Computed values

Calculations on a free-standing wire, 1.47 nm across and running along [100], of IrAl (space group Pm3̄m) (wire stoichiometry Al₁₉Ir₁₉, 38 atoms in the 1D unit cell, temperature 300 K, axial current flow) with DFT-r2SCAN (remark: not checked against measurements) yield a Sharvin conductance of 15.2 G₀, a Sharvin conductance per unit area of 0.690 ×10¹⁵ S/m², a per-area ballistic conductance ratio (G/A)/(G/A)_bulk of 2.14 and a conductivity ratio σ/σ_bulk assuming equal, constant relaxation times of 1.79.

With HSE06 on r2SCAN geometries (VASP), we obtain for Be on Ga's site at the extrinsic stacking fault on (111) in GaAs (space group F-43m) (charge -1, relative to its site in the bulk on the polar fault's lower-energy side) (remark: not checked against measurements; uncertain by about 0.005 eV from the potential step across the fault) a relative defect energy ΔE at a cubic (k) site 1.2 Å from the fault mid-plane towards the anion-polar face of 0.014 eV and a relative energy of the site with local hexagonal stacking 2.0 Å from the fault midplane on the cation-face side of 0.033 eV.

Calculations on an adlayer of CO on Si-terminated CoSi2(111) (1.12 nm² cell) with r2SCAN+rVV10//rev-vdW-DF2 (remark: not checked against measurements) yield an average adsorption energy per adsorbate at a coverage of 0.9 nm⁻² (negative if bound) of -1.75 eV, an average adsorption energy per adsorbate at a coverage of 3.6 nm⁻² (negative if bound) of -1.58 eV, an average adsorption energy per adsorbate at a coverage of 5.4 nm⁻² (negative if bound) of -1.38 eV, an average adsorption energy per adsorbate at a coverage of 8.1 nm⁻² (negative if bound) of -1.12 eV, an average adsorption energy per adsorbate at a coverage of 9.9 nm⁻² (negative if bound) of -1.02 eV and an average adsorption energy per adsorbate at a coverage of 11.7 nm⁻² (negative if bound) of -0.93 eV.

Calculations on an O atom (neighbours Zn at 1.95 Å (which has 4 O), Ga at 1.97 Å (6 O), Zn at 2.03 Å (4 O), In at 2.24 Å (6 O); 2.54 Å from the defect) at interstitial H (charge 0; as H on metal; nearest metals Zn at 2.0 Å, Zn at 2.1 Å, Ga at 2.8 Å, Zn at 2.9 Å and Ga at 3.0 Å) in amorphous mixed oxide of indium, gallium and zinc in the atomic proportions 2:2:1 with DFT-r2SCAN (remark: a learned potential made the glass; this form is never the stable one in HSE06) yield a Fermi contact coupling A_iso of ¹⁷O of -33.0 MHz, a principal ¹⁷O hyperfine coupling constant of smallest magnitude of -22.8 MHz, a ¹⁷O hyperfine coupling Ayy (intermediate-magnitude principal value) of -22.9 MHz and a largest-magnitude ¹⁷O A-tensor principal component of -53.3 MHz.

With detailed balance with unit sticking on rev-vdW-DF2, we obtain for Al(CH3)2Cp adsorbed on Al/Co-terminated CoAl(110) (remark: this method missed its lab check on binding energies; some starts fell apart, so it may be short-lived) a log10(k_des/s⁻¹) at 200 °C of -0.1, a log10(k_des/s⁻¹) at 300 °C of 3.5 and a log10(k_des/s⁻¹) at 400 °C of 6.0.

Calculations on the reaction O(surface) + 2 HF(g) → 2 F(surface) + H2O(g) on initially bare HfO₂(1̄11) (monoclinic phase), 3.1 O/nm² exchanged, 2 F in for every O out (1.31 nm² supercell) with rev-vdW-DF2//r2SCAN+rVV10 (remark: not checked against measurements) yield a coverage-averaged reaction energy, 0 → this coverage of -2.08 eV and a mean ΔE_rxn from 1.5 nm⁻² up to this coverage of -1.86 eV.

With DFT-HSE06, we obtain for Ir on Al's site in wurtzite AlN (space group P63mc) (in its lowest form at each charge) (remark: not checked against measurements) a (0/+) charge transition level above the VBM of 2.29 eV, a pressure coefficient of ε(+1/0) − EV of 7 meV/GPa and a linear pressure coefficient of E_CBM − ε(+1/0) of 36 meV/GPa.

Calculations on gaseous HfH(iPr)3 (name: hydridotriisopropylhafnium) with r2SCAN-D4//ωB97X-D3(BJ) (remark: not checked against measurements) yield a vertical ionization potential of 7.73 eV and an adiabatic ionisation energy to the rearranged cation of 7.06 eV.

With DFT-r2SCAN, we obtain for a native Si interstitial in diamond cubic silicon (space group Fd3̄m) (q = +2, point group Td) an average Si–Si bond length over 4 bonds to the defect Si in a 64-site supercell with one k-point of 2.455 angstrom and a net μ_spin of 0 μ_B.

Calculations on gaseous MgCpH (name: (cyclopentadienyl)hydridomagnesium) with ωB97M-V//ωB97X-D3(BJ) (remark: not checked against measurements) yield a vertical ionization potential of 8.99 eV and an adiabatic IP of 8.50 eV.

Calculations on the band of the wag of CH2 bonded to C and three Ru (mixed with the twist of CH2 bonded to C and three Ru; antisymmetric deformation of CH3 bonded to C; one mode per cell) at the reacting site before the step Et* + H* → C2H6 (earlier: C2H6 dissociates at a bond to H) on bare Ru(0001) (1.0 nm² cell) with r2SCAN+rVV10 (remark: not checked against measurements) yield an infrared intensity I⊥ (per cell, field perpendicular to the surface plane) of 0.6 km/mol.

Calculations on the reaction Mo((CH3)3CN)2(N(CH3)2)2* + H* → Mo((CH3)3CN)2(N(CH3)2)* + HN(CH3)2* on Mo(110) precovered with 4.6 H per nm² (1.75 nm² cell) with r2SCAN+rVV10//rev-vdW-DF2 (remark: the same calculation in rev-vdW-DF2 missed its lab check on clean surfaces' barriers; the barrier may be too low, as DFT didn't follow the whole path; DFT didn't follow the whole path) yield a barrier height from the separately adsorbed reactants of 1.69 eV.

With B3LYP-D4/C-PCM, we obtain for F⁻ attack in aqueous solution that breaks the Si–Si bond of SiH₂-Si on a (100)-type edge of a ten-atom silicon cage passivated with hydrogen (adduct-free direct pathway, 1 M etchant, 3 added explicit waters) (remark: this method missed its lab check) a free energy difference at 25 °C between the two points that fix the ωB97M-V barrier (upper minus lower) of 121.1 kJ/mol.

With optB88-vdW//r2SCAN+rVV10, we obtain for tetrakis(dimethylamido)hafnium adsorbed on clean NiAl(110) surface (surface cell area 0.92 nm²) (remark: not checked against measurements; crowded by its periodic images) an E_ads of the molecule (negative = bound) of -2.37 eV.

Calculations on a Zn atom (bonded to 4 O; 2.60 Å from the defect) at an O vacancy (charge 0; the missing O was bonded to 2 In and 2 Zn; nearest metals In at 2.1 Å, Zn at 2.1 Å, Zn at 2.6 Å, In at 3.2 Å and In at 3.5 Å) in amorphous In-Ga-Zn oxide (In:Ga:Zn = 4:2:3) with DFT-r2SCAN (remark: such values missed their lab check; a learned potential made the glass; it may ionize in a larger cell; includes a lasting rearrangement of the glass) yield a ⁶⁷Zn quadrupole coupling constant (C_Q) of 29.8 MHz and an electric field gradient asymmetry parameter of 0.39.

With LC-ωPBE-D3(BJ)/SMD//B3LYP-D4, we obtain for Si–Si bond cleavage by water in the Si cluster model Si(SiH₃)₂(OH)-SiH₃ in the aqueous phase (no further explicit waters, etchant at 1 mol/L, direct path with no adduct) (remark: this method missed its lab check) a largest free energy barrier at 25 °C measured from the reactants or any preceding minimum of 162.3 kJ/mol and a decadic logarithm of the Eyring–Polanyi rate per bond in s⁻¹ at 25 °C in neat water of -15.6.

With ωB97M-V/C-PCM//B3LYP-D4, we obtain for the reaction of SiF₂(SiH₃)₂ with S(O)₂(OH)(OOH) in water to give SiF₂(SiH₃)(OSiH₃) and H₂SO₄ (un-ionized molecules at 1 M in pure water, without explicit solvation) (remark: checked against only a few measurements) a free energy of reaction ΔGr (T = 25 °C) of -573.6 kJ/mol.

Calculations on Li substituting for Zn in wurtzite zinc oxide (N_defect = 1e20 cm^-3, charge state -1, free-carrier scattering omitted) with r2SCAN + T-matrix and Boltzmann transport (remark: this method missed its lab check on dopants that give free carriers; the longest shear waves are probably too slow) yield an average inverse relaxation time for phonon-defect scattering at 0.5 THz (mass term only) of 0.0095 ns⁻¹ and an average inverse relaxation time for phonon-defect scattering at 1 THz (mass term only) of 0.13 ns⁻¹.

Calculations on a Ga atom (bonded to 4 O; 3.29 Å from the defect) at interstitial H (charge -1; as H on metal; nearest metals Ga at 1.6 Å, Ga at 2.6 Å, Ga at 3.1 Å, Ga at 3.2 Å and Ga at 3.3 Å) in amorphous In-Ga-O with In:Ga = 1:5 with DFT-r2SCAN (remark: not checked against measurements; a learned potential made the glass; usually not the lowest form at this charge; without the cell's charged background, about 0.2 eV higher per unit of positive charge; with the core hole its sign may differ) yield a Ga 1s BE shift (initial state only) vs. mean Ga BE of the defect-free film of -0.30 eV and a Ga 1s binding energy shift without final-state effects, relative to the same atom in the absence of the defect of -0.20 eV.

With r2SCAN+rVV10, we obtain for rock-salt AlN doped with 25 at.% Cr (cation basis) (fully relaxed, single Al₃₆Cr₁₂N₄₈ SQS) (remark: this method missed its lab check; a structure has almost no gap, so the k-mesh may be too coarse; an electronic state is unsure) an energy difference from the wurtzite phase, E − E_wurtzite of -68.5 meV per formula unit.

With optB88-vdW//r2SCAN+rVV10, we obtain for the reaction Ru(EtCp)2 → Ru(EtCp)* + EtCp* (Ru(EtCp)2 = bis(ethylcyclopentadienyl)ruthenium) at a full inhibitor layer of butanethiol (bound by BuSH → C4H9* + S* + ½ H2; 2.7 per nm²) on W (110), bare (surface cell area 1.48 nm²) (remark: not checked against measurements; a structure isn't fully relaxed; from a constrained structure, not a true saddle; the inhibitors move aside, over an unknown barrier) an ETS − E(separated reactants) of 3.19 eV, an activation barrier from the adsorbed state of 4.31 eV and a shift of the transition-state energy by the inhibitor, inhibited less uninhibited surface, each at its best site of 5.95 eV.

Calculations on single Pt atom on freestanding 1H-WSe₂ monolayer with an Se divacancy formed by removing the top and bottom Se atoms of one column (at its landing site) with r2SCAN+rVV10 (remark: this method missed its lab check) yield a distance from the sheet's mid-plane of 2.00 angstrom.

With HSE06-D3(BJ)//r2SCAN+rVV10, we obtain for the etch reaction 1/2 In2O3(s) + 3 Hdmae(g) → In(dmae)3(g) + 1.5 H2O(g) (dmae = 2-dimethylaminoethoxide) of bulk solid In₂O₃ (space group Ia-3) (remark: only r2SCAN+rVV10 has a lab check's verdict) an energy change of the overall reaction per etched atom of 1.02 eV.

Calculations on a vacancy of O next to a vacancy of Si in Si2N2O (space group Cmc21) (charge -3, spin 1/2, about C1 symmetry, nucleus: N with 2 Si at 1.61 to 1.62 Å, 3.77 Å from the atom with the most spin) with DD-PBE0 on HSE06 geometries yield an a_iso(¹⁴N) of 3.85 MHz, a nitrogen-14 anisotropic hyperfine parameter (A∥ − a)/2 of 0.46 MHz, a ¹⁴N quadrupole coupling constant e²qQ/h of -1.14 MHz and a local spin population from Voronoi analysis of 0.014 electrons.

With harmonic transition-state theory on optB88-vdW//rev-vdW-DF2, we obtain for the elementary step CH₃CH(CH₂)NCHCNC(CH₂)CH₃* → CH₃C(CH₂)NCCHN* + CH₃CHCH₂* on Ni-terminated δ-phase Ni₂Si(100) (b < a < c setting) (remark: the same calculation in rev-vdW-DF2 missed its lab check on barriers) a log10 k_fwd (s⁻¹) at 200 °C of 3.1, a log10 k_fwd (s⁻¹) at 300 °C of 5.1, a log10 k_fwd (s⁻¹) at 400 °C of 6.5 and a log10 of the backward rate constant in site⁻¹ s⁻¹ at 300 °C and unit coverages of -0.8.

Calculations on Al–CH₃CH(CH₂)CH₃ bond scission in Al(CH₃CH(CH₂)CH₃)2F* yielding Al(CH₃CH(CH₂)CH₃)F* and CH₃CH(CH₂)CH₃* on the Al/Rh-terminated RhAl(110) slab with harmonic transition-state theory on r2SCAN+rVV10//rev-vdW-DF2 (remark: the same calculation in rev-vdW-DF2 missed its lab check on barriers) yield a log10 k_fwd (s⁻¹) at 200 °C of 8.7, a log10 k_fwd (s⁻¹) at 300 °C of 9.4, a log10 k_fwd (s⁻¹) at 400 °C of 10.0, a log10 of the backward rate constant in site⁻¹ s⁻¹ at 300 °C and unit coverages of 8.7 and a log10 γ at 300 °C, γ = reaction probability per gas-surface collision of 0.0.

Calculations on the reaction Ni(Cp)* + H* → Ni* + CpH* on Ni(111) with harmonic transition-state theory on RPBE//rev-vdW-DF2 (remark: a lower path, on which other bonds change too, may exist; only an estimate, as no saddle converged) yield a 200 °C forward rate constant per site at unit coverages, log10(k/s⁻¹) of -8.6, a 300 °C forward rate constant per site at unit coverages, log10(k/s⁻¹) of -5.0, a 400 °C forward rate constant per site at unit coverages, log10(k/s⁻¹) of -2.4 and a log10 of the backward rate constant in site⁻¹ s⁻¹ at 300 °C and unit coverages of 7.6.

With transition-state theory on r2SCAN-D4//PBE0-D3(BJ), we obtain for the gas-phase reaction Lu(OEt)3 → LuH(OEt)2 + MeCHO (remark: not checked against measurements; the saddle lies below the separated products) a log10(k∞/s⁻¹) at 200 °C of -7.3, a log10(k∞/s⁻¹) at 300 °C of -2.7 and a log10(k∞/s⁻¹) at 400 °C of 0.5.

Calculations on surface decomposition of CH₂CHCHCH* to CHCHCHCH* + H* on the Si termination of tetragonal-phase MoSi₂(112) with rev-vdW-DF2 (remark: the surface itself rearranges) yield a C–H distance in the transition state, breaking bond of 1.77 angstrom, an imaginary frequency of the transition state (magnitude, rigid slab) of 459 cm^-1, a net atomic Bader charges summed over the adsorbate in the transition state of -2.32 e and a ΔZPE‡ (forward) of -0.15 eV.

With r2SCAN-D4//ωB97X-D3(BJ), we obtain for the gas-phase dissociation GeEt2 → GeEt + C2H5 (remark: not checked against measurements) a 0 K bond dissociation energy of 2.33 eV.

Calculations on the gas-phase ligand exchange NbI5 + AlCl3 → NbClI4 + AlCl2I with PW6B95-D3(BJ)//ωB97X-D3(BJ) (remark: not checked against measurements) yield an enthalpy of reaction at 298 K of 7.2 kJ/mol.

Calculations on an O atom (bonded to 1 In, 1 Ga and 1 Zn; 3.04 Å from the defect) at an O vacancy (charge 0; the missing O was bonded to 2 Ga and 2 Zn; nearest metals Ga at 1.5 Å, Ga at 1.6 Å, Zn at 2.5 Å, Zn at 3.3 Å and Zn at 3.6 Å) in a-InGaZnO₄ at a low density of 5.24 g/cm³ with HSE06 on r2SCAN geometries (remark: such values missed their lab check; a learned potential made the glass) yield a NQCC C_Q for ¹⁷O of -4.62 MHz.